Simulation summary

CoNiAl2 [P4/mmm, no. 123] was studied in EAM (force field), where its NiAl–CoAl mixing energy (Pm-3m endmembers as reference) equals 32.77 meV atom⁻¹.